Computed values

Mn_1 on Ag(111), unreacted with the surface / r2SCAN+rVV10 (remark: this method missed its lab check) / binding energy against the free atom (positive if bound) 2.02 eV
adsorbed W monomer on graphene, unreacted with the surface / PBEsol (remark: the same calculation in r2SCAN+rVV10 missed its lab check) / binding energy against the free atom (positive if bound) 1.03 eV
single Ti adatom on hydroxylated monoclinic HfO2(-111), with 2.3 terminal OH and 2.3 bridging OH per nm², including any reaction with the surface / HSE06+D3(BJ)//r2SCAN+rVV10 (remark: the same calculation in r2SCAN+rVV10 missed its lab check; may include a change of the surface itself; it reacts with the surface, and a lower structure may well be missing) / binding energy against the free atom (positive if bound) 2.35 eV
single Nb adatom on clean InP(110), including any reaction with the surface / HSE06+D3(BJ)//r2SCAN+rVV10 (remark: the same calculation in r2SCAN+rVV10 missed its lab check; may include a change of the surface itself; an atom lies within the surface; it reacts with the surface, and a lower structure may well be missing) / binding energy against the free atom (positive if bound) 5.60 eV